DFT results

## MnCo5Sb [P4/mmm, #123]
r2SCAN meta-GGA results
remark: doubtful: it relaxed to a cell whose proportions differ from the given one's by over 8%
single-crystal elastic constant C44: 59.90 GPa
largest single-site spin moment (m_max): 3.451 μ_B